Computed values

We ran PBEsol on rhombohedral ordered Mg₀.₄Hg₀.₂Zn₀.₄Te (space group R3m) and found that its electron band mass is 0.07 mₑ.